{"compound": "Hf2ZrCN2", "space_group": "P3m1", "system": "neutral Zr vacancy, 24-atom cell", "method": "DFT (PBEsol)", "density of states within about 0.4 eV of the Fermi level [states/eV per atom]": 0.159}
{"compound": "B20 manganese monosilicide", "system": "(001) face, 11.2 Å film", "method": "DFT (PBEsol)", "mean distance to the nearest neighbour [Å]": 2.299, "distance between the film's outermost nuclei [Å]": 9.768, "shortest distance between two atoms [Å]": 2.262}